Simulation summary

At the PBEsol level, Ti/Ir(100), single adatom at a close-packed step (remark: the same calculation in r2SCAN+rVV10 missed its lab check on barriers) shows a migration barrier on the upper terrace, by hopping of 0.963 eV, an activation energy for adatom hopping along the foot of the step of 0.790 eV, a descent saddle-point energy for the hop mechanism, relative to the upper-edge adsorption site of 1.556 eV, an Ehrlich–Schwöbel barrier via hopping (saddle-point energy at the step minus that on the terrace) of 0.764 eV, a step-descent barrier by exchange, from the upper step edge of 1.490 eV and an additional step-edge barrier for exchange descent, taken as descent saddle energy minus terrace saddle energy of 0.697 eV.
According to RPBE, a single Cr adatom at an A step (with a square microfacet) of Ag(111) (remark: the same calculation in r2SCAN+rVV10 missed its lab check on barriers) has a migration barrier on the upper terrace, by hopping of 0.043 eV, an activation energy for adatom hopping along the foot of the step of 0.252 eV, a descent saddle-point energy for the hop mechanism, relative to the upper-edge adsorption site of 0.391 eV, an Ehrlich–Schwöbel barrier via hopping (saddle-point energy at the step minus that on the terrace) of 0.362 eV, a step-descent barrier by exchange, from the upper step edge of 0.209 eV and an additional step-edge barrier for exchange descent, taken as descent saddle energy minus terrace saddle energy of 0.181 eV.
At the r²SCAN+rVV10 level, Sb/Pt(100), single adatom at a close-packed step (remark: this method missed its lab check on barriers; the program warned about an electronic state) shows a migration barrier on the upper terrace, by hopping of 1.210 eV, an activation energy for adatom hopping along the foot of the step of 0.659 eV, a descent saddle-point energy for the hop mechanism, relative to the upper-edge adsorption site of 1.268 eV, an Ehrlich–Schwöbel barrier via hopping (saddle-point energy at the step minus that on the terrace) of 0.186 eV, a step-descent barrier by exchange, from the upper step edge of 1.377 eV and an additional step-edge barrier for exchange descent, taken as descent saddle energy minus terrace saddle energy of 0.296 eV.
According to PBEsol, a single Al adatom at a B step (with a triangular microfacet) of Au(111) (remark: the same calculation in r2SCAN+rVV10 missed its lab check on barriers; the adatom is metastable, as it's lower once it enters or rearranges the surface) has a migration barrier on the upper terrace, by hopping of 0.112 eV, an activation energy for adatom hopping along the foot of the step of 0.214 eV, a descent saddle-point energy for the hop mechanism, relative to the upper-edge adsorption site of 0.304 eV, an Ehrlich–Schwöbel barrier via hopping (saddle-point energy at the step minus that on the terrace) of 0.131 eV, a step-descent barrier by exchange, from the upper step edge of 0.029 eV and an additional step-edge barrier for exchange descent, taken as descent saddle energy minus terrace saddle energy of -0.144 eV.
At the PBEsol level, Zn/V(110), single adatom at a close-packed step (remark: the same calculation in r2SCAN+rVV10 missed its lab check on barriers) shows a migration barrier on the upper terrace, by hopping of 0.094 eV, an activation energy for adatom hopping along the foot of the step of 0.190 eV, a descent saddle-point energy for the hop mechanism, relative to the upper-edge adsorption site of 0.513 eV, an Ehrlich–Schwöbel barrier via hopping (saddle-point energy at the step minus that on the terrace) of 0.524 eV, a step-descent barrier by exchange, from the upper step edge of 0.473 eV and an additional step-edge barrier for exchange descent, taken as descent saddle energy minus terrace saddle energy of 0.484 eV.
At the RPBE level, one adsorbed copper atom at a step with a triangular microfacet (B type) on the (111) surface of nickel (remark: the same calculation in r2SCAN+rVV10 missed its lab check on barriers) shows a migration barrier on the upper terrace, by hopping of 0.066 eV, an activation energy for adatom hopping along the foot of the step of 0.319 eV, a descent saddle-point energy for the hop mechanism, relative to the upper-edge adsorption site of 0.506 eV, an Ehrlich–Schwöbel barrier via hopping (saddle-point energy at the step minus that on the terrace) of 0.444 eV, a step-descent barrier by exchange, from the upper step edge of 0.406 eV and an additional step-edge barrier for exchange descent, taken as descent saddle energy minus terrace saddle energy of 0.344 eV.
According to RPBE, a single Ti adatom at a B step (with a triangular microfacet) of Os(0001) (remark: the same calculation in r2SCAN+rVV10 missed its lab check on barriers) has a migration barrier on the upper terrace, by hopping of 0.397 eV, an activation energy for adatom hopping along the foot of the step of 0.338 eV, a descent saddle-point energy for the hop mechanism, relative to the upper-edge adsorption site of 0.760 eV, an Ehrlich–Schwöbel barrier via hopping (saddle-point energy at the step minus that on the terrace) of 0.556 eV, a step-descent barrier by exchange, from the upper step edge of 1.270 eV and an additional step-edge barrier for exchange descent, taken as descent saddle energy minus terrace saddle energy of 1.066 eV.
According to r²SCAN+rVV10, a single Zr adatom at an A step (with a square microfacet) of Al(111) (remark: this method missed its lab check on barriers; the adatom is metastable, as it's lower once it enters or rearranges the surface) has a migration barrier on the upper terrace, by hopping of 0.146 eV, an activation energy for adatom hopping along the foot of the step of 0.304 eV, a descent saddle-point energy for the hop mechanism, relative to the upper-edge adsorption site of 1.323 eV, an Ehrlich–Schwöbel barrier via hopping (saddle-point energy at the step minus that on the terrace) of 1.177 eV, a step-descent barrier by exchange, from the upper step edge of 0.199 eV and an additional step-edge barrier for exchange descent, taken as descent saddle energy minus terrace saddle energy of 0.053 eV.